HSE predicts that La on Hf's site next to Si on Hf's site in monoclinic HfO2 [P21/c] (charge 0, spin 1/2, about C1 symmetry, nucleus: Hf with 7 O at 2.01 to 2.33 Å, 2.11 Å from the atom with the most spin) (remark: a lower, rearranged state exists) has a net spin on the atom (in its Voronoi cell) of -0.003 electrons and a net d spin on the atom (in its PAW sphere) of -0.003 electrons.